DFT results

According to r2SCAN, a (110)-oriented surface of PrAlSi [I4₁md, no. 109] has a work function of 3.69 eV. At the r2SCAN level, a (101̄2)-oriented surface of PrPdP [P6₃/mmc, no. 194] shows a work function of 3.19 eV. At the r²SCAN+rVV10 level, a (010)-oriented surface of CrB-type calcium monosilicide shows a work function of 1.99 eV. According to PBE, a (111)-oriented surface of alpha-aluminum has a work function of 4.02 eV. Experimentally, the (111) surface of Al (Fm-3m) has a work function of 4.3 eV (single crystal, (111) face). At the r²SCAN+rVV10 level, a (010)-oriented surface of Ta₃SnB [Cmcm, no. 63] shows a work function of 4.31 eV. At the r²SCAN+rVV10 level, the (111) surface of Ca2NiPd [Fm-3m] shows a work function of 3.05 eV. At the PBE level, a (112̄0)-oriented surface of Cs₂W₃P₃ [P6̄m2, no. 187] shows a work function of 2.73 eV. At the PBE level, the (100) surface of CdPdTe [F-43m] shows a work function of 4.59 eV. According to r2SCAN, a (112̄0)-oriented surface of Chevrel-phase YMo₆S₈ [R3̄, no. 148] has a work function of 5.23 eV. According to r2SCAN, a (111)-oriented surface of B2 ScRh has a work function of 3.64 eV. At the r²SCAN+rVV10 level, a (001)-oriented surface of Ta₇Mo₂In [P4/nmm, no. 129] shows a work function of 3.71 eV. According to r²SCAN+rVV10, a (110)-oriented surface of Pt₃Tl [Pm3̄m, no. 221] has a work function of 4.61 eV.